{"compound": "MgNi6As4", "space_group": "P-6m2, hexagonal", "method": "AM05", "DOS within ~0.4 eV of E_F [states/eV per atom]": 0.574}
{"compound": "La2NiSn", "space_group": "Pnma, orthorhombic", "method": "PBEsol", "DOS within ~0.4 eV of E_F [states/eV per atom]": 0.826, "G_H [GPa]": 23.87, "polycrystalline Young's modulus (Hill) [GPa]": 62.84, "Voigt-Reuss-Hill Poisson ratio ν_VRH": 0.316, "longitudinal wave velocity of the polycrystalline aggregate [km/s]": 3.552, "polycrystalline shear wave velocity [km/s]": 1.841}
{"compound": "cobalt digermanide", "space_group": "Cmce, orthorhombic", "system": "+4.5% biaxial strain in the (100) plane, other dimensions held", "method": "PBEsol", "DOS within ~0.4 eV of E_F [states/eV per atom]": 0.567, "elastic strain energy [meV atom⁻¹]": 52.87, "average in-plane normal stress (+ tensile, − compressive) [GPa]": 12.17}
{"compound": "Co6NiTi2Si2", "space_group": "P3m1, trigonal", "method": "mBEEF", "DOS within ~0.4 eV of E_F [states/eV per atom]": 0.848}
{"compound": "NbPdSi", "space_group": "Pnma, orthorhombic", "system": "+1.2% biaxial strain in the (010) plane", "method": "r2SCAN", "DOS within ~0.4 eV of E_F [states/eV per atom]": 0.525, "elastic strain energy [meV atom⁻¹]": 2.983, "average in-plane normal stress (+ tensile, − compressive) [GPa]": 2.580}
{"compound": "Sr2PtAuGa12", "space_group": "I4/mmm, tetragonal", "system": "+2% biaxial strain in the (100) plane", "method": "TASK", "DOS within ~0.4 eV of E_F [states/eV per atom]": 0.249}
{"compound": "NbW3Se7Te", "space_group": "P3m1, trigonal", "method": "HSE12", "DOS within ~0.4 eV of E_F [states/eV per atom]": 0.187}
{"compound": "TaW2Mo5", "space_group": "I4/mmm, tetragonal", "method": "WC", "DOS within ~0.4 eV of E_F [states/eV per atom]": 0.504}
{"compound": "MnFeCo3Ni3", "space_group": "Cccm, orthorhombic", "method": "vdW-DF2", "DOS within ~0.4 eV of E_F [states/eV per atom]": 1.290, "spin polarisation near the Fermi level [%]": -24.05, "largest local magnetic moment (spin contribution) [μB]": 3.073, "energy relative to the C2/m ordering [meV atom⁻¹]": 1.510}
{"compound": "Ag3BiSe4", "space_group": "Pmm2", "method": "r2SCAN", "DOS within ~0.4 eV of E_F [states/eV per atom]": 0.661, "energy relative to the I-42m ordering [meV atom⁻¹]": 41.40}
{"compound": "Ti3TaCo4Ge4", "space_group": "Pmm2, orthorhombic", "method": "LDA", "DOS within ~0.4 eV of E_F [states/eV per atom]": 0.927}
{"compound": "MoCoGe", "space_group": "Pnma, orthorhombic", "system": "at 4 GPa", "method": "optB88-vdW", "DOS within ~0.4 eV of E_F [states/eV per atom]": 0.895}
{"compound": "Pd5Cu3", "space_group": "P63/mcm", "method": "LDA", "DOS within ~0.4 eV of E_F [states/eV per atom]": 1.203}
{"compound": "CaLaPt2Ni6B2", "space_group": "P6/mmm, hexagonal", "system": "-2% biaxial strain in the (0001) plane", "method": "r2SCAN", "DOS within ~0.4 eV of E_F [states/eV per atom]": 0.396, "elastic strain energy [meV atom⁻¹]": 11.26, "average in-plane normal stress (+ tensile, − compressive) [GPa]": -6.880}
{"compound": "Pt2Ni9Ge", "space_group": "P4/mmm, tetragonal", "method": "r²SCAN+rVV10", "DOS within ~0.4 eV of E_F [states/eV per atom]": 0.985, "spin polarisation near the Fermi level [%]": -59.14, "largest local magnetic moment (spin contribution) [μB]": 0.889}
{"compound": "IrRuRh4Ni2Al8", "space_group": "Imm2, orthorhombic", "method": "PBEsol", "DOS within ~0.4 eV of E_F [states/eV per atom]": 0.381}